Computed values

r2SCAN+rVV10 predicts that a t-ZrO2 (101) slab in vacuum (P42/nmc, 5 cation layers) (top and bottom surfaces each with 4 additional O bonded as peroxide per 45 Å² in-plane cell, indices in the 3.6 × 3.6 × 5.2 Å basis) (remark: not checked against measurements; the k-mesh can miss a band edge) has an E_vac − E_CBM(bulk) at the surface with the higher vacuum level of 3.44 eV and an electron affinity from the bulk CBM at the surface with the lower vacuum level of 3.30 eV.